Computed values

MgOSc3 (Pmmm, No. 47) was studied in r²SCAN, where its ρ(300 K) equals 30.2 uOhm cm.